When ZnSc2VO6 (space group P1) is calculated with r²SCAN+U shifted to the HSE06 gap, the long-wavelength index of refraction is 2.11, the ε_∞ is 4.45, the real refractive index (589 nm) is 2.17, the static electronic birefringence is 0.121, the birefringence at 589 nm is 0.135 and the ν_d is 21.

When MoDyO4Cl (space group C2/m, monoclinic) is calculated with r2SCAN meta-GGA, the elastic modulus c11 is 154 GPa, the elastic modulus c12 is 44.0 GPa, the elastic modulus c13 is 69.0 GPa, the elastic modulus c22 is 166 GPa, the elastic modulus c23 is 29.4 GPa and the elastic modulus c33 is 131 GPa.

We ran r2SCAN meta-GGA on Ga4CoY (space group Pmma, orthorhombic) and found that its interband part of Im ε(ω) at a photon energy of 0.5 eV is 22, its interband part of Im ε(ω) at a photon energy of 0.75 eV is 24, its interband part of Im ε(ω) at a photon energy of 1 eV is 28, its interband part of Im ε(ω) at a photon energy of 1.25 eV is 37, its interband part of Im ε(ω) at a photon energy of 1.5 eV is 44 and its interband part of Im ε(ω) at a photon energy of 2 eV is 28.

We ran r²SCAN+SOC on SCl3AsF6 (space group P212121, orthorhombic) and found that its band gap E_g including spin-orbit coupling (r2SCAN) is 4.14 eV.

When PuAl4 (space group Imma) is calculated with r2SCAN meta-GGA, the first-neighbor distance r(Al–Al) is 2.61 Å and the closest Pu–Al contact distance is 3.04 Å.

We ran r2SCAN meta-GGA on Eu2CuS2O14Te2 (space group P-1, triclinic) and found that its elastic modulus c11 is 116 GPa, its elastic modulus c12 is 23.7 GPa, its elastic modulus c13 is 44.2 GPa, its elastic modulus c22 is 97.0 GPa, its elastic modulus c23 is 39.5 GPa and its elastic modulus c33 is 83.7 GPa.

When K5AgO2Se (space group P4/mmm) is calculated with HSE06 hybrid DFT, the calculated minimum direct band gap is 2.91 eV and the calculated E_gap with SO coupling is 2.79 eV.

When CoAuSn4 (space group P4/mmm) is calculated with r2SCAN meta-GGA, the average interband dielectric loss factor ε″ over the 800–2500 nm band is 37.